a 6-atom Sn cluster on monolayer WSe2, lowest flat-lying form by r²SCAN+rVV10 (remark: the flat form isn't level) → shortest Sn-Sn internuclear distance in the cluster 2.76 Å, shortest distance to a surface Se atom 3.03 Å, Σq_Bader over the cluster atoms 0.31 e, Σm_Hirshfeld over the cluster atoms (spin only) 0.0 Bohr magnetons, adhesion energy from a single-point free-cluster reference at the supported geometry (positive if bound) 1.40 eV
supported Sn_5 cluster on Ru(0001) with a quarter-monolayer (2×2) adlayer of hcp-site O, most stable three-dimensional or standing geometry by r²SCAN+rVV10 (remark: the slab's magnetism may be an artefact) → shortest Sn-Sn internuclear distance in the cluster 2.87 Å, shortest distance to a surface O atom 2.33 Å, Σq_Bader over the cluster atoms 1.60 e, Σm_Hirshfeld over the cluster atoms (spin only) 0.0 Bohr magnetons, adhesion energy from a single-point free-cluster reference at the supported geometry (positive if bound) 9.53 eV
a 5-atom Sn cluster on hydroxylated α-Al2O3(0001), with 15.3 bridging OH per nm², lowest flat-lying form by r²SCAN+rVV10 (remark: may include a change of the surface itself; the flat form isn't level) → shortest Sn-Sn internuclear distance in the cluster 2.82 Å, shortest distance to a surface O atom 2.47 Å, Σq_Bader over the cluster atoms 0.12 e, Σm_Hirshfeld over the cluster atoms (spin only) 0.0 Bohr magnetons, adhesion energy from a single-point free-cluster reference at the supported geometry (positive if bound) 1.78 eV
Sn6 cluster on Ta(110), most stable three-dimensional or standing geometry by r²SCAN+rVV10 → shortest Sn-Sn internuclear distance in the cluster 2.95 Å, shortest distance to a surface Ta atom 2.74 Å, Σq_Bader over the cluster atoms -1.44 e, Σm_Hirshfeld over the cluster atoms (spin only) 0.0 Bohr magnetons, adhesion energy from a single-point free-cluster reference at the supported geometry (positive if bound) 14.17 eV
Sn_5 supported on bare W$_2$N(001) with the tetragonal β-Mo$_2$N structure, most stable three-dimensional or standing geometry by PBEsol (remark: the surface is metastable, as it has a lower form) → shortest Sn-Sn internuclear distance in the cluster 2.82 Å, shortest distance to a surface N atom 2.54 Å, Σq_Bader over the cluster atoms -0.06 e, Σm_Hirshfeld over the cluster atoms (spin only) 0.0 Bohr magnetons, adhesion energy from a single-point free-cluster reference at the supported geometry (positive if bound) 11.90 eV
Sn_2 on clean β-Mo$_2$N(001), most stable of the structures adsorbed flat by PBEsol → shortest Sn-Sn internuclear distance in the cluster 3.06 Å, shortest distance to a surface N atom 2.25 Å, Σq_Bader over the cluster atoms 0.06 e, Σm_Hirshfeld over the cluster atoms (spin only) 0.0 Bohr magnetons, adhesion energy from a single-point free-cluster reference at the supported geometry (positive if bound) 5.96 eV
Sn3 cluster on Cu(111), most stable three-dimensional or standing geometry by r²SCAN+rVV10 → shortest Sn-Sn internuclear distance in the cluster 2.81 Å, shortest distance to a surface Cu atom 2.58 Å, Σq_Bader over the cluster atoms 0.39 e, Σm_Hirshfeld over the cluster atoms (spin only) 0.0 Bohr magnetons, adhesion energy from a single-point free-cluster reference at the supported geometry (positive if bound) 4.77 eV
a 3-atom Sn cluster on W(110), lowest flat-lying form by r²SCAN+rVV10 → shortest Sn-Sn internuclear distance in the cluster 3.01 Å, shortest distance to a surface W atom 2.75 Å, Σq_Bader over the cluster atoms -0.08 e, Σm_Hirshfeld over the cluster atoms (spin only) 0.0 Bohr magnetons, adhesion energy from a single-point free-cluster reference at the supported geometry (positive if bound) 10.02 eV
4-atom tin nucleus on the clean MgO(100) surface, most stable of the structures adsorbed flat by r²SCAN+rVV10 (remark: the flat form isn't level) → shortest Sn-Sn internuclear distance in the cluster 2.75 Å, shortest distance to a surface O atom 2.44 Å, Σq_Bader over the cluster atoms -0.20 e, Σm_Hirshfeld over the cluster atoms (spin only) 0.0 Bohr magnetons, adhesion energy from a single-point free-cluster reference at the supported geometry (positive if bound) 2.14 eV
a 2-atom Sn cluster on α-cristobalite SiO2(101) with 4.9 F per nm², lowest flat-lying form by r²SCAN+rVV10 (remark: the flat form isn't level) → shortest Sn-Sn internuclear distance in the cluster 2.76 Å, shortest distance to a surface O atom 3.45 Å, Σq_Bader over the cluster atoms 0.09 e, Σm_Hirshfeld over the cluster atoms (spin only) 1.9 Bohr magnetons, adhesion energy from a single-point free-cluster reference at the supported geometry (positive if bound) 0.29 eV
adsorbed tin cluster of 3 atoms on single-layer MoS$_2$, most stable three-dimensional or standing geometry by r²SCAN+rVV10 → shortest Sn-Sn internuclear distance in the cluster 2.73 Å, shortest distance to a surface S atom 2.73 Å, Σq_Bader over the cluster atoms 0.44 e, Σm_Hirshfeld over the cluster atoms (spin only) 0.0 Bohr magnetons, adhesion energy from a single-point free-cluster reference at the supported geometry (positive if bound) 1.02 eV
3-atom tin nucleus on the clean AlN(10-10) surface, most stable of the structures adsorbed flat by r²SCAN+rVV10 → shortest Sn-Sn internuclear distance in the cluster 2.92 Å, shortest distance to a surface N atom 2.25 Å, Σq_Bader over the cluster atoms 0.08 e, Σm_Hirshfeld over the cluster atoms (spin only) 0.0 Bohr magnetons, adhesion energy from a single-point free-cluster reference at the supported geometry (positive if bound) 5.44 eV